## α-cristobalite SiO2(101) with 4.9 Cl per nm²
HSE06 ΔSCF on r2SCAN+rVV10 geometries results
remark: its lab check passed, but had no case like this
interior Si 2p3/2 XPS peak position (ca. 5 Å deep) on a vacuum-referenced binding-energy scale calibrated with one measured line: 109.07 eV
interior O 1s XPS peak position (ca. 5 Å deep) on a vacuum-referenced binding-energy scale calibrated with one measured line: 538.41 eV

## Si(100)-(2×1), with one H on each dimer atom, Si atom (in Cl2HSi; bonded to H and 2 Cl, and to Si of the surface) of the adsorbed product of the step Si-H* + SiHCl3 → Si-SiHCl2* + HCl, coverage 0.85 per nm²
PBEsol ΔSCF on r2SCAN+rVV10 geometries results
remark: its lab check passed, but had no case like this; the product may have lower forms
BE(Si 2p3/2) relative to E_vac of the surface prior to adsorption (single-line experimental calibration): 106.29 eV
Si 2p3/2 BE shift from the substrate signal: 2.30 eV